LiSrAl$_{3}$N$_{4}$ (strontium lithium aluminum nitride) (P$\bar{1}$, No. 2)
functional: rVV10
lattice parameter a: 5.897 Å
unit cell dimension b: 7.543 Å
c-axis lattice parameter: 10.009 Å
unit-cell parameter α: 83.73 °
crystallographic angle β: 76.88 °
lattice angle γ: 79.62 °

aluminate sodalite Ca$_{4}$Al$_{6}$WO$_{16}$ (I$\bar{4}$3m, No. 217)
functional: PBE0
orientation-averaged shear modulus G: 37.5 GPa
isotropic modulus of elasticity E: 98.6 GPa
Poisson coefficient ν in the isotropic approximation: 0.315
single-crystal elastic constant C11: 116 GPa
single-crystal elastic constant C12: 75.4 GPa
single-crystal elastic constant C13: 75.4 GPa